Li<sub>2</sub>PbSnBi<sub>4</sub>Sb<sub>2</sub> (space group R3m); HSE06, intrinsic part, bands filled at 300 K; spin Hall conductivity σ<sub>SH</sub> from the HSE06 hybrid functional 316 ħ/e S/cm; unconventional spin Hall conductivity (HSE06, spin polarisation along the spin flow) 224 ħ/e S/cm
PaGe<sub>3</sub> (space group Pm-3m); HSE06, intrinsic part, bands filled at 300 K; spin Hall conductivity σ<sub>SH</sub> from the HSE06 hybrid functional -511 ħ/e S/cm; unconventional spin Hall conductivity (HSE06, spin polarisation along the spin flow) 0 ħ/e S/cm
Bi<sub>2</sub>Sb<sub>2</sub>Te<sub>3</sub> (space group R-3m); HSE06, intrinsic part, bands filled at 300 K; spin Hall conductivity σ<sub>SH</sub> from the HSE06 hybrid functional 418 ħ/e S/cm; unconventional spin Hall conductivity (HSE06, spin polarisation along the spin flow) 206 ħ/e S/cm
cubic tantalum monocarbide; HSE06, intrinsic part, bands filled at 300 K; spin Hall conductivity σ<sub>SH</sub> from the HSE06 hybrid functional -246 ħ/e S/cm; unconventional spin Hall conductivity (HSE06, spin polarisation along the spin flow) 0 ħ/e S/cm
Ta<sub>6</sub>O (space group C2/c); HSE06, intrinsic part, bands filled at 300 K; spin Hall conductivity σ<sub>SH</sub> from the HSE06 hybrid functional -915 ħ/e S/cm; unconventional spin Hall conductivity (HSE06, spin polarisation along the spin flow) 322 ħ/e S/cm